Calculated properties

Within r2SCAN shifted to the HSE06 gap+SOC, orthorhombic Ca5Po4Se [Immm] is found to have a refractive index at long wavelengths of 2.59, an electronic permittivity of 6.69, a refractive index at 589 nm of 2.92, a birefringence at long wavelengths of 0.010, a birefringence at 589 nm of 0.022 and an onset of direct absorption at 1 per μm of 2.41 eV.
rhombohedral AgTi2C [R-3m] was studied in r2SCAN, where its volume equals 14.1 Å³/atom.
cubic GaHfCu2 [Fm-3m] was studied in r2SCAN, where its interband ε2 (0.5 eV) equals 0.49, its interband ε2 (0.75 eV) equals 3.2, its interband ε2 (1 eV) equals 6.1, its interband ε2 (1.25 eV) equals 9.5, its interband ε2 (1.5 eV) equals 13 and its interband ε2 (2 eV) equals 19.
tetragonal Al2CuIr2CrTi2 [P-4m2] was studied in r2SCAN, where its electrons per atom (filled shells, Ti 3d) equals 2.9, its band centre from the Fermi level (filled shells, Ti 3d) equals -2.72 eV, its electrons per atom (filled shells, Cr 3d) equals 5.1, its band centre from the Fermi level (filled shells, Cr 3d) equals -2.64 eV, its electrons per atom (filled shells, Ir 5d) equals 8.0 and its band centre from the Fermi level (filled shells, Ir 5d) equals -3.79 eV.